Calculated properties

[PET-OMat-S (machine-learned potential)] rhombohedral BaTaP2 (R-3m): bulk modulus = 84 GPa
[r²SCAN] rhombohedral PbSnO3 (R-3): bulk modulus = 36 GPa